DFT results

Cu2HfPt [P4/mmm, no. 123]
functional: SevenNet-0 (machine-learned potential)
mean atomic volume: 16 A^3/atom

AgInSe3Zn [P1, no. 1]
functional: HSE06
calculated bandgap: 0.9 eV